formula; symmetry; theory; result
monoclinic AlLaTe2; Pm; r²SCAN+rVV10; electron effective mass m* 0.46 m_0
rhombohedral Sr3TeO6; R-3; HSE; calculated E_gap 5.15 eV
triclinic C34H32CoN6O6; P-1; r²SCAN+rVV10; shortest Co–O bond length 2.06 angstrom
Tl2BaS2; R-3m; r²SCAN+rVV10; "calculated minimum direct energy gap 1.97 eV; calculated Eg (with SOC) 1.75 eV"
trigonal Rh3SBr7; P3m1; r²SCAN+rVV10; "EFG Vzz (Rh) -0.94 ×10²¹ V/m²; ηQ(Rh) 0.42; EFG Vzz (S) -7.62 ×10²¹ V/m²; ηQ(S) 0.00; magnitude of the S quadrupole coupling constant 12.8 MHz; position of the highest-frequency peak in the sulfur NQR spectrum 6.39 MHz"
triclinic C10H14Cl6N4Sn; P-1; HSE; "calculated minimum direct energy gap 3.52 eV; calculated Eg (with SOC) 3.49 eV; calculated direct band gap with SOC 3.53 eV"
tetragonal Ga4Ir5V; P4/mmm; r²SCAN; "shortest Ir–Ga bond length 2.62 angstrom; shortest V–Ir bond length 2.68 angstrom"
tetragonal InPd7Sb2; I4/mmm; r²SCAN; N(EF) including spin-orbit coupling 0.29 per eV per atom
monoclinic In21Pd10Th4; C2/m; r²SCAN; "5s-projected electron count per In site in the occupied bands 1.1; normalized first moment of the occupied In 5s projected density of states about EF -5.96 eV; 5p-projected electron count per In site in the occupied bands 2.0; normalized first moment of the occupied In 5p projected density of states about EF -3.37 eV"
C4H5DyN2O7S; P21/c; r²SCAN+rVV10; elastic tensor component C46 -0.9 GPa
orthorhombic ZnRhY2; Amm2; r²SCAN; "width of the energy range where the principal components of Re ε differ in sign 0.00 eV; mean interband ε″ (800–2500 nm) 47"
Pd5Ag; Cmmm; r²SCAN; "width of the energy range where the principal components of Re ε differ in sign 0.00 eV; mean interband ε″ (800–2500 nm) 43"